First-principles data

compound	system	method	remark	result
the gas-phase abstraction Al(CH3CH(CH3)O)(CH3)2 + CF3 → Al(CH3CH(CH2)O)(CH3)2 + CHF3	-	ωB97X-D3(BJ)	-	C-H distance (reacting bond in the first reactant) 1.10 Å; C-H Mayer bond order (reacting bond in the first reactant) 0.97; Hirshfeld charge on the Al in the first reactant 0.61 e; Hirshfeld charge on the C at the reaction site in the first reactant -0.12 e
zinc-blende GaP	Sb(Ga) center, net spin 1 μB at charge +1 and 0 μB at charge 0	HISS	such values missed their lab check	vertical emission energy if radiative (electron capture at charge +1) 0.60 eV; vertical photoionization energy (electron release from charge 0) 1.17 eV; vertical emission energy if radiative (hole capture at charge 0) 1.37 eV; vertical photoionization energy (hole release from charge +1) 1.94 eV
NH₂/NH₃-terminated GaN(0001) (3:1, one ligand on every top Ga) after HCl adsorption at 7.6 nm⁻²	1.05 nm² cell	r2SCAN+rVV10	a rebuilt layer, which a real surface needn't reach; the polar slab has an unscreened field	highest occupied level of the slab's upper half (relative to vacuum) -5.42 eV; lowest unoccupied level of the slab's upper half (relative to vacuum) -2.23 eV
β-Si₃N₄(0001) with 6.0 F per nm² alongside 6.0 NH per nm²	one impact of a neutral 25 eV Ar atom, incident along the normal, on a line that passes 0.15 Å from H 0.7 Å above the top and 0.52 Å from N 0.2 Å below the top, slab at 0 K, at the moment of the greatest force on the projectile	r2SCAN+rVV10 on r2SCAN geometries	not checked against measurements; one trajectory, not a mean	potential energy (relative to the slab at rest and the projectile far away) 11.47 eV